First-principles data

## ordered Cd0.4Zn0.6S0.4Se0.6 in Imm2, no. 44, [010] axis strained uniaxially by -1.5%
DFT-r2SCAN results
lowest zone-centre optic mode frequency (negative when imaginary): 33.16 cm-1
ε∞ (isotropic average): 6.134
direction-averaged n(0): 2.477